Q: What does r2SCAN+SOC give for ordered CdS0.2Te0.6Se0.2 in Pm (remark: doubtful: it includes the strain energy of another functional's geometry)?
A: The mixing enthalpy with respect to Cm Cd5STe4 and Cm Cd5SSe4 is 7.592 meV/atom.